| crystal | space group | system | method | result |
|---|---|---|---|---|
| ordered W$_{0.875}$Mo$_{0.125}$ | Im$\bar{3}$m, No. 229 | W$_\text{Mo}^{0}$, 32 atoms per supercell | DFT (r2SCAN) | density of states within about 0.4 eV of the Fermi level 0.432 states/eV per atom |
| Pt$_{3}$Cu$_{2}$ | P4/m, No. 83 | Cu$_\text{Pt}^{0}$ (next to 4 Cu and 8 Pt), 30 atoms per supercell | HSEsol | density of states within about 0.4 eV of the Fermi level 0.550 states/eV per atom |
| ordered Mg$_{1.5}$Zn$_{0.5}$ScAu | P$\bar{4}$m2, No. 115 | Ni$_\text{Zn}$, sublattice concentration 1/4 | r2SCAN+rVV10 | density of states within about 0.4 eV of the Fermi level 0.462 states/eV per atom |
| ScTaCr4 | F-43m | neutral Sc vacancy, 24-atom cell | hybrid DFT (HSE06) | density of states within about 0.4 eV of the Fermi level 0.781 states/eV per atom |
| Nb$_{2}$W$_{2}$CN$_{3}$ | P3m1, No. 156 | - | DFT (PBEsol) | density of states within about 0.4 eV of the Fermi level 0.268 states/eV per atom; shear modulus (Hill average) 229.2 GPa; Young's modulus (Hill average) 569.8 GPa; elastic constant C11 661.3 GPa; elastic constant C12 195.6 GPa; elastic constant C13 207.3 GPa |
| SrPd$_{2}$Al | R$\bar{3}$m, No. 166 | - | hybrid DFT (HSE06) | density of states within about 0.4 eV of the Fermi level 0.373 states/eV per atom |
| Ni$_{3}$SnSe$_{4}$ | Amm2, No. 38 | - | hybrid DFT (HSE06) | density of states within about 0.4 eV of the Fermi level 0.635 states/eV per atom |
| TaNbCAs | P6$_{3}$mc, No. 186 | - | DFT (PBEsol) | density of states within about 0.4 eV of the Fermi level 0.340 states/eV per atom |